compound	space group	system	method	remark	result
HfZrO4	Pc	La-La pair (La_Hf–La_Hf), chemically ordered alloy	DFT-HSE06	the host may rearrange around La_Hf–La_Hf(+2); La_Hf–La_Hf can rearrange into a lower defect	metastable transition level ε(2+/1+) measured from the VBM 0.54 eV; metastable transition level ε(2+/1+) measured down from the CBM 5.04 eV
monoclinic HfO2	P21/c	S-for-O substitution (S_O)	DFT-r2SCAN	-	metastable transition level ε(5+/4+) measured from the VBM -0.29 eV; metastable transition level ε(4+/3+) measured from the VBM 1.09 eV; metastable transition level ε(3+/2+) measured from the VBM 0.25 eV; metastable transition level ε(2+/1+) measured from the VBM 1.58 eV; metastable transition level ε(1+/0) measured from the VBM 0.88 eV
alpha-quartz SiO2	P3221	Ga-As pair (Ga_Si–As_Si)	DFT-HSE06	-	metastable transition level ε(0/1−) measured from the VBM 5.61 eV; metastable transition level ε(0/1−) measured down from the CBM 2.18 eV; metastable transition level ε(1−/2−) measured from the VBM 5.39 eV; metastable transition level ε(1−/2−) measured down from the CBM 2.39 eV
m-ZrO2	-	vacancy-N pair (V_O–N_O)	DFT-HSE06	-	metastable transition level ε(5+/4+) measured from the VBM 1.22 eV; metastable transition level ε(5+/4+) measured down from the CBM 3.98 eV; metastable transition level ε(4+/3+) measured from the VBM 1.48 eV; metastable transition level ε(4+/3+) measured down from the CBM 3.72 eV; metastable transition level ε(3+/2+) measured from the VBM 1.71 eV; metastable transition level ε(3+/2+) measured down from the CBM 3.50 eV
GaN	-	Ga-In pair (Ga_i–In_Ga)	DFT-r2SCAN	-	metastable transition level ε(3+/2+) measured from the VBM 1.38 eV; metastable transition level ε(2+/1+) measured from the VBM 1.48 eV
hexagonal La2O3	-	H-N pair (H_i–N_O)	DFT-HSE06	the host may rearrange around N_O–H_i(+2)	metastable transition level ε(3+/2+) measured from the VBM 1.42 eV; metastable transition level ε(3+/2+) measured down from the CBM 3.89 eV; metastable transition level ε(2+/1+) measured from the VBM 2.04 eV; metastable transition level ε(2+/1+) measured down from the CBM 3.27 eV
sapphire (Al2O3)	-	Si-Cl pair (Si_Al–Cl_O)	DFT-r2SCAN	-	metastable transition level ε(2+/1+) measured from the VBM 5.65 eV; metastable transition level ε(1+/0) measured from the VBM 4.99 eV
4H-SiC	-	P-As pair (P_Si–As_Si)	DFT-r2SCAN	-	metastable transition level ε(2+/1+) measured from the VBM 2.32 eV; metastable transition level ε(1+/0) measured from the VBM 2.39 eV
rutile GeO2	P42/mnm	As on Ge's site next to a vacancy of Ge	DFT-HSE06	the host may rearrange around As_Ge–v_Ge(0); As_Ge–v_Ge can rearrange into a lower defect	metastable transition level ε(0/1−) measured from the VBM 1.58 eV; metastable transition level ε(0/1−) measured down from the CBM 2.16 eV
monoclinic Ga2O3	-	S-F pair (S_O–F_O)	DFT-HSE06	-	metastable transition level ε(4+/3+) measured from the VBM 0.31 eV; metastable transition level ε(4+/3+) measured down from the CBM 3.87 eV; metastable transition level ε(3+/2+) measured from the VBM 1.81 eV; metastable transition level ε(3+/2+) measured down from the CBM 2.37 eV; metastable transition level ε(2+/1+) measured from the VBM 0.68 eV; metastable transition level ε(2+/1+) measured down from the CBM 3.50 eV